When MgFeSn (P4/nmm, #129) (AFM ↑↑↓↓) is calculated with BLYP, the N(E) within ~0.4 eV of EF is 0.824 states/eV per atom and the largest local spin magnetic moment μ_spin is 2.503 μB.
We ran DFT-r2SCAN on TaNbS4 (P-3m1, #164) (biaxially strained by -2% in the (0001) plane) and found that its N(E) within ~0.4 eV of EF is 0.625 states/eV per atom.